First-principles data

With DFT-r2SCAN, we obtain for Lu2FeS4 (space group Fd-3m) a N(E) within ~0.4 eV of E_F of 0.143 states/eV per atom, a spin polarisation near the Fermi level of -99.57 % and a maximum site-projected spin moment of 3.485 μB.